Computed values

* NaHfOsH6 (F-43m): r²SCAN cell volume per atom 8.5 Å^3/atom